Calculated properties

formula; space group; theory; remark; ΔHf [eV/atom]; measured
NaSb; P21/c, monoclinic; r2SCAN meta-GGA; -; -0.45; formation enthalpy -66.2 kJ/mol, or -0.343 eV/atom
beta-MnB; -; vdW-DF3-opt2; -; -0.51; formation enthalpy -75.3 kJ/mol (orthorhombic, 298.15 K)
RbAg2SbS4; P3221, trigonal; PBE+D3; -; -0.39; -
Cs2PdSe8; I41/acd, tetragonal; PBE+D3; -; -0.47; -
β-NaFeO2-type LiGaSe2; -; r2SCAN meta-GGA; -; -1.06; -
Bi2MnTe4; R-3m; PBE+D3; D3 may have made this false; -0.21; -
AlB2-type ZrB2; P6/mmm; r2SCAN meta-GGA; -; -1.07; formation enthalpy -1.119 eV/atom (298 K)
Heusler Pd2HfAl; Fm-3m; DFT (PBEsol); -; -0.83; -